Q: What does rev-vdW-DF2//r2SCAN+rVV10 give for Ge(100) slab with S surface coverage of 3.1 atoms per square nanometre, built from the bare p(2×2) surface with buckled dimers (1.28 nm² cell) (remark: a rebuilt layer, which a real surface needn't reach; r2SCAN+rVV10 missed its lab check on level shifts)?
A: The surface-modification-induced change in vacuum level relative to the electrostatic potential at the slab center is 0.92 eV.